{"compound": "ZnSnO3", "space_group": "C2/m", "method": "DFT-PBE", "electron band mass [mₑ]": 0.17}
{"compound": "H₄CoO₂BrCl", "space_group": "Cm, #8", "system": "ferromagnetic", "method": "DFT-PBE", "highest spin moment of any atom [μB]": 2.547}
{"compound": "TiWO₅", "space_group": "Pmn2₁, #31", "system": "-1% isotropic strain within the (010) plane", "method": "PET-OMat-S (machine-learned potential)", "volume per atom [Å^3/atom]": 13.4}
{"compound": "NaAuO", "space_group": "Cmme, #67", "method": "MACE-MPA-0 (machine-learned potential)", "lowest q = 0 optical phonon frequency ν_opt (minus sign if imaginary) [cm-1]": -55.66}
{"compound": "SrSnSb", "space_group": "R3, #146", "method": "DFT-PBEsol", "calculated density [g/cm^3]": 5.270, "mean NN distance [Å]": 3.028, "unit-cell edge length a [Å]": 10.88, "c-axis lattice parameter [Å]": 12.09, "Sn-site bond length averaged over the 3 nearest neighbours [Å]": 2.886}
{"compound": "MnNiP₂S₆", "space_group": "C2, #5", "system": "+2.4% isotropic strain within the (001) plane", "method": "vdW-DF-C09", "magnetic moment per atom [Bohr magnetons per atom]": 0.30}
{"compound": "VSiCSn", "space_group": "R3m, #160", "method": "vdW-DF-C09", "average DOS within approximately ±0.2 eV of the Fermi level [states/eV per atom]": 0.688, "mean Fermi speed [10⁵ m/s]": 2.269, "spin polarization P close to the Fermi level [%]": 46.28, "highest spin moment of any atom [μB]": 1.403}
{"compound": "1T-VS2", "space_group": "P-3m1", "system": "on the lattice of VSe2", "method": "DFT (LDA)", "average DOS within approximately ±0.2 eV of the Fermi level [states/eV per atom]": 0.863, "mean Fermi speed [10⁵ m/s]": 2.557, "highest spin moment of any atom [μB]": 0.000}
{"compound": "sodium biselenate (NaHSeO₄)", "space_group": "P2₁/c, #14", "method": "LAK", "electron band mass [mₑ]": 0.56}
{"compound": "GeSi₁₃", "space_group": "Cm, #8", "system": "-1.5% isotropic strain within the (001) plane", "method": "DFT-PBEsol", "volume per atom [Å^3/atom]": 19.8}
{"compound": "YGaN₂", "space_group": "P3m1, #156", "method": "PET-MAD-S 1.6 (machine-learned potential)", "single-crystal elastic constant C44 [GPa]": 35.55, "VRH Poisson's ratio": 0.359, "longitudinal sound velocity vl (polycrystalline) [km s⁻¹]": 5.910, "polycrystalline shear wave velocity [km s⁻¹]": 2.769, "ΘD (elastic) [K]": 377.5}
{"compound": "TlPbClI2", "space_group": "P4/mmm", "method": "PET-MAD-S 1.6 (machine-learned potential)", "volume per atom [Å^3/atom]": 44.1}
{"compound": "L12 TaRh₃", "method": "DFT-PBE", "single-crystal elastic constant C44 [GPa]": 188.7, "VRH Poisson's ratio": 0.257, "longitudinal sound velocity vl (polycrystalline) [km s⁻¹]": 5.823, "polycrystalline shear wave velocity [km s⁻¹]": 3.330, "ΘD (elastic) [K]": 449.3}
{"compound": "YInN₂", "space_group": "P4/mmm, #123", "method": "DFT-PBEsol", "Hill-averaged shear modulus GH [GPa]": 105.4, "aggregate Young's modulus Y (VRH) [GPa]": 260.5, "single-crystal elastic constant C11 [GPa]": 316.5, "single-crystal elastic constant C12 [GPa]": 77.62, "single-crystal elastic constant C13 [GPa]": 98.58, "single-crystal elastic constant C33 [GPa]": 296.9}
{"compound": "Y2Sc2AlN5", "space_group": "R-3m", "method": "DFT-PBEsol", "volume per atom [Å^3/atom]": 11.8}
{"compound": "Zn2HfSnO6", "space_group": "R3", "method": "DFT-PBE", "Hill-averaged shear modulus GH [GPa]": 75.32, "aggregate Young's modulus Y (VRH) [GPa]": 187.6, "single-crystal elastic constant C11 [GPa]": 254.7, "single-crystal elastic constant C12 [GPa]": 92.40, "single-crystal elastic constant C13 [GPa]": 63.55}
{"compound": "yavapaiite-type BaMoP₂O₈", "method": "PBEsol+U", "remark": "doubtful", "average DOS within approximately ±0.4 eV of the Fermi level [states/eV per atom]": 0.191, "spin polarization P close to the Fermi level [%]": 100}
{"compound": "Ta₃VS₁₀", "space_group": "Pm, #6", "method": "PET-MAD-S 1.6 (machine-learned potential)", "remark": "doubtful: it relaxed to a cell whose proportions differ from the given one's by over 8%", "B0 [GPa]": 18}
{"compound": "In₃Ga₂AlN₆", "space_group": "P3m1, #156", "method": "HSE06@PBE", "calculated band gap [eV]": 1.15}
{"compound": "TaNbC", "space_group": "P3m1, #156", "method": "DFT-PBE", "average DOS within approximately ±0.2 eV of the Fermi level [states/eV per atom]": 0.292}
{"compound": "InBPAs", "space_group": "R3m, #160", "method": "DFT (LDA)", "average DOS within approximately ±0.2 eV of the Fermi level [states/eV per atom]": 0.287, "mean Fermi speed [10⁵ m/s]": 6.694, "single-crystal elastic constant C11 [GPa]": 192.2, "single-crystal elastic constant C12 [GPa]": 61.78, "single-crystal elastic constant C13 [GPa]": 21.64, "single-crystal elastic constant C33 [GPa]": 63.54}
{"compound": "NaScZn₄As₄", "space_group": "P2/m, #10", "method": "DFT-PBEsol", "B0 [GPa]": 66}
{"compound": "RuRhCo₈", "space_group": "P3m1, #156", "method": "MACE-MPA-0 (machine-learned potential)", "enthalpy of formation [eV/atom]": 0.07}
{"compound": "ordered InGa₀.₅Al₀.₅S₃", "space_group": "Cm, #8", "method": "RPBE", "remark": "doubtful: it includes the strain energy of another functional's geometry", "enthalpy of formation [eV/atom]": -0.56}